Calculated properties

Task: estimate the r2SCAN meta-GGA result for Mg_Hf near the a-HfO2/a-SiO2 interface (0.2 Å into the amorphous SiO2 from interface 2, at a site bonded to 7 O) (remark: one site in one model; a metastable level in HSE06; includes a wider rearrangement of the stack; involves a charge at which the stack's own anions bond to each other; not converged with the cell's size; the same calculation in HSE06 missed its lab check).
Answer: (0/-1) charge transition level above the a-HfO2 VBM 0.86 eV